With r2SCAN with HSE06 band edges, we obtain for the Si(i) defect in chalcopyrite-type ZnSiP2 a unpaired electrons (charge +2) of 0.00, a unpaired electrons (charge 0) of 0.00 and a unpaired electrons (charge -1) of 1.
With r²SCAN, we obtain for the orthorhombic SrHfO3(001) surface (space group Cmcm) (terminated by O over Hf2O2, from the bulk band edges) an ionization potential of 6.0 eV.
Calculations on the neutral V(O) defect in trirutile ZnTa2O6 (4f site (0.31, 0.31, 0), under O-rich conditions) with r²SCAN yield a unrelaxed formation energy of 6.67 eV and a change of net moment of 0.0 μB.
With r2SCAN with HSE06 band edges, we obtain for the Al(i) defect in anatase TiO2 (space group I41/amd) (at the chemical potential limit most favorable to the defect) (remark: further charges may be stable) a formation energy with Fermi level in mid gap of -4.54 eV.